Calculated properties

1. Pd5 Sb1 Sc1 in P4/mmm, No. 123, neutral Pd vacancy (12-fold site), 28-atom supercell: LAK electronic density of states near the Fermi level (within about 0.4 eV) 0.268 states/eV per atom
2. ordered Hf0.25Ti0.75Zn2 in P3m1, No. 156, neutral Ti vacancy (next to 3 Hf, 1 Ti and 12 Zn), 36-atom supercell: vdW-DF2 electronic density of states near the Fermi level (within about 0.4 eV) 0.773 states/eV per atom, DOS spin polarization near E_F -10.85 %, net spin magnetic moment per cell 9.85 μB, largest atomic spin magnetic moment 0.861 μB
3. As8 Te3 in C2/m, No. 12: r²SCAN+rVV10 (remark: doubtful: the average over energy may be far from the value at the Fermi level itself, and can even change the other way) electronic density of states near the Fermi level (within about 0.4 eV) 0.196 states/eV per atom
4. YZr3N4 in Pm-3m, Sc substituting for Zr, 1 in 12: DFT-HSE06 electronic density of states near the Fermi level (within about 0.4 eV) 0.229 states/eV per atom
5. C4 Hf2 Nb1 V1 in P-1, No. 2, B-for-C substitution (next to 3 Hf, 1 Nb and 2 V), 1 of 16 replaced: HSE12 electronic density of states near the Fermi level (within about 0.4 eV) 0.275 states/eV per atom
6. Hf2CSi in P63/mmc, neutral Hf interstitial, 32-atom cell: optB88-vdW electronic density of states near the Fermi level (within about 0.4 eV) 0.383 states/eV per atom
7. Mo3 S10 Ti2 in Cm, No. 8: HLE17 electronic density of states near the Fermi level (within about 0.4 eV) 0.320 states/eV per atom
8. Fe1 Mn2 Mo1 O6 in R3, No. 146, N-for-O substitution (site 1 of 2), 1 of 24 replaced: DFT-r2SCAN (remark: doubtful: the cell isn't fully relaxed) electronic density of states near the Fermi level (within about 0.4 eV) 0.328 states/eV per atom, DOS spin polarization near E_F -39.70 %, net spin magnetic moment per cell 47 μB, largest atomic spin magnetic moment 4.135 μB